Simulation summary

C14 Laves phase HfCr2, (10-10)-oriented surface, t_film = 4.3 Å by r2SCAN+rVV10 -> density of states N(E) averaged over approximately EF ± 0.2 eV 1.256 states/eV per atom
monoclinic La2Pd2ZnSn (Pc, no. 7), V_Sn^{×} center, supercell size: 24 atoms by GGA-PBEsol -> density of states N(E) averaged over approximately EF ± 0.4 eV 0.703 states/eV per atom